DFT results

DFT-PBEsol run on Al2 N3 Y1 (space group #36), +2% axial strain along [010] at fixed cross-section finished: hole effective mass (harmonic mean over directions) = 1.388 m_0, ΔE vs. the undeformed cell = 3.817 meV atom⁻¹, uniaxial stress (+ tensile, − compressive) = 5.072 GPa
GFN1-xTB (tight binding) run on α-trisilicon tetranitride, +0.8% biaxial strain parallel to (11-20) (remark: doubtful) finished: hole effective mass (harmonic mean over directions) = 2.407 m_0
DFT (LDA) run on ZrS2 (space group P-3m1), -1.5% biaxial strain in the (0001) plane, other dimensions held finished: hole effective mass (harmonic mean over directions) = 0.528 m_0
DFT-r2SCAN run on Al3PAs2 (space group Imm2) finished: hole effective mass (harmonic mean over directions) = 0.343 m_0